DFT results

At the GFN1-xTB (tight binding) level, Si₂Sn (space group #191) (remark: doubtful: it relaxed to a cell whose proportions differ from the given one's by over 8%) shows a ΔE relative to Cm of 143.1 meV/atom.

At the r²SCAN+D4 level, ordered Mg₀.₅Zn₀.₅O (space group #166) (remark: doubtful: it includes the strain energy of another functional's geometry) shows a ΔE relative to Cm of -18.63 meV/atom.

At the PBEsol level, O₅Ta₂ (space group #59) shows a ΔE relative to Cm of -29.24 meV/atom.

According to revPBE+D3(BJ), ordered ZnS₀.₅Se₀.₅ (space group #115) has a ΔE relative to Cm of 2.91 meV/atom.

According to non-SCC DFTB (tight binding), stishovite (O₂Si) (space group #136) has a ΔE relative to Cm of 163.4 meV/atom.

According to PBEsol, LiNbO3-type ZnSnO3 (space group R3c) (remark: doubtful) has a ΔE relative to Cm of -155.5 meV/atom.

At the LDA level, CuAu-ordered GaAlN2 (space group P-4m2) (remark: doubtful: it includes the strain energy of another functional's geometry) shows a ΔE relative to Cm of 8.64 meV/atom.

According to PET-OMat-S (machine-learned potential), NbO₄V (space group #65) has a ΔE relative to Cm of -30.84 meV/atom.

According to r2SCAN, CdO₃Sn (space group #62) (remark: doubtful: it includes the strain energy of another functional's geometry) has a ΔE relative to Cm of -123.8 meV/atom.

According to revPBE, CuPt-ordered In₀.₅Ga₀.₅Sb (remark: doubtful: it includes the strain energy of another functional's geometry) has a ΔE relative to Cm of -167.3 meV/atom.

According to PBE, CsCl-type CuZr (remark: doubtful: it includes the strain energy of another functional's geometry) has a ΔE relative to Cm of 28.19 meV/atom.

According to LDA+U, Pb2ZrTiO6 (space group R3m) (remark: doubtful: it includes the strain energy of another functional's geometry) has a ΔE relative to Cm of -22.12 meV/atom.

At the LDA level, ordered Ga₀.₅Al₀.₅ (space group #221) (remark: doubtful: it includes the strain energy of another functional's geometry) shows a ΔE relative to Cm of 58.89 meV/atom.

According to rSCAN, GaAlSb2 (space group P3m1) (remark: doubtful: it includes the strain energy of another functional's geometry) has a ΔE relative to Cm of 1.16 meV/atom.

At the PW91 level, ordered Si₀.₅Ge₀.₅ (space group #194) (remark: doubtful: it includes the strain energy of another functional's geometry) shows a ΔE relative to Cm of 348.5 meV/atom.

According to SevenNet-0 (machine-learned potential), B2 AlCo has a ΔE relative to Cm of -167.2 meV/atom.

According to WC, InAlSb2 (space group P-4m2) has a ΔE relative to Cm of -99.11 meV/atom.

According to PBEsol, wurtzite CSi (initially wurtzite) (remark: doubtful: it includes the strain energy of another functional's geometry) has a ΔE relative to Cm of -604.2 meV/atom.

At the PET-OMat-S (machine-learned potential) level, Bi₂SeTe₂ (space group #160) (remark: doubtful: it includes the strain energy of another functional's geometry) shows a ΔE relative to Cm of -75.11 meV/atom.

At the PBE+D3(BJ) level, CuAu-I ordered InGaAs2 (space group P-4m2) (remark: doubtful: it includes the strain energy of another functional's geometry) shows a ΔE relative to Cm of -6.22 meV/atom.

At the GFN1-xTB (tight binding) level, SiSn (space group P63mc) shows a ΔE relative to Cm of 490.6 meV/atom.

At the PBE level, orthorhombic LaYO3 (space group Pnma) (started as Pna21) shows a ΔE relative to Cm of -23.91 meV/atom.

According to PET-MAD-S 1.6 (machine-learned potential), alpha′-Ag₃In has a ΔE relative to Cm of -38.93 meV/atom.

According to bond-order (force field), ordered CdSe₀.₅Te₀.₅ (space group #156) has a ΔE relative to Cm of 6.31 meV/atom.